| Compound | Space group | System | Method | Result |
|---|---|---|---|---|
| Ru | P63/mmc | N-P pair (interstitial N and P on Ru's site), 96-site supercell, 4.45 Å apart, sharing 1 host neighbour, N beside 6 Ru | DFT-r2SCAN | change in relaxation volume upon pair formation -0.1 Å3; maximum host-atom displacement 0.30 Å; partial charge on nitrogen from Bader analysis -1.08 e; closest N-Ru contact 1.95 Å; partial charge on phosphorus from Bader analysis -0.33 e; closest P-Ru contact 2.50 Å |
| Mo | Im-3m | Si-C pair (Si on Mo's site and interstitial C), 108-site supercell, 2.40 Å apart, sharing no host neighbours, C beside 5 Mo | DFT-r2SCAN | change in relaxation volume upon pair formation 0.8 Å3; maximum host-atom displacement 0.35 Å; partial charge on silicon from Bader analysis -0.28 e; closest Si-Mo contact 2.67 Å; offset Δr(Si) from the lattice site 0.11 Å; partial charge on carbon from Bader analysis -1.46 e |
| cubic Cu | Fm$\bar{3}$m | Ag_Cu + B_i defect complex, separated by 2.93 Å, 3 host atoms adjacent to both, 6 Cu around B, 108-site supercell | DFT-r2SCAN | change in relaxation volume upon pair formation -0.4 Å3; maximum host-atom displacement 0.24 Å; partial charge on silver from Bader analysis -0.11 e; closest Ag-Cu contact 2.61 Å; offset Δr(Ag) from the lattice site 0.04 Å; partial charge on boron from Bader analysis -0.25 e |